Simulation summary

[DFT-PBEsol] monoclinic Cu₉YMg₂ [C2/m], neutral antisite copper on the magnesium sublattice, cell size N_atoms = 36: density of states within about 0.4 eV of the Fermi level = 0.419 states/eV per atom
[DFT-HSE06] tetragonal CuIr₃La₂P₄ [P4̄m2], neutral antisite copper on the lanthanum sublattice, cell size N_atoms = 30: density of states within about 0.4 eV of the Fermi level = 0.299 states/eV per atom
[r²SCAN+rVV10] hexagonal diamond elemental silicon [P6₃/mmc], substitutional cadmium, 1 of 48 replaced: substitution energy = 2.4 eV
[DFT (LDA)] monoclinic InSeF [C2/m], atomically thin sheet, number of layers: 1: ionization energy = 6.2 eV